First-principles data

We ran MS1 on the (11$\bar{2}$0) surface plane of trigonal Ba$_{6}$NiAu intermetallic (P$\bar{3}$1c) (7.7 Å film) and found that its electronic density of states near the Fermi level (within about 0.2 eV) is 0.985 states/eV per atom.
When the Al(001) surface (6.0 Å film) is calculated with DFT (r2SCAN), the electronic density of states near the Fermi level (within about 0.2 eV) is 0.409 states/eV per atom.
We ran DFT (r2SCAN) on tetragonal Ni$_{2}$AuCu intermetallic (I$\bar{4}$m2) and found that its electronic density of states near the Fermi level (within about 0.2 eV) is 1.034 states/eV per atom, its ⟨v$_{F}$⟩ is 2.519 10⁵ m/s, its spin polarization around the Fermi energy is -69.07 % and its maximum atom-resolved spin moment is 0.705 μ_B.
We ran optB88-vdW on the δ-Pd$_{2}$Al$_{3}$(11$\bar{2}$0) surface (P$\bar{3}$m1) (6.3 Å film) (remark: doubtful: the k-mesh, or the interpolation on it, may be too coarse) and found that its electronic density of states near the Fermi level (within about 0.2 eV) is 0.471 states/eV per atom.